| formula | system | method | remark | ν0 across [010] from the Vineyard formula [THz] | imaginary frequency of the transition state across [010] (absolute value) [THz] |
|---|---|---|---|---|---|
| Si vacancy on the Si-terminated (101) surface of C11b MoSi₂ | bulk-truncated surface, most stable termination | DFT-r2SCAN | not checked against measurements; this ideal face wouldn't be stable in equilibrium | 32 | 2.4 |
| single W atom adsorbed on the (103) surface (Si/W termination) of C11b-structured WSi₂ | bulk-terminated surface | DFT-r2SCAN | not checked against measurements; its lowest form is W on Si's site plus Si adatom; a lower path may exist; may not be converged with the cell's size; this ideal face wouldn't be stable in equilibrium | 13 | 2.2 |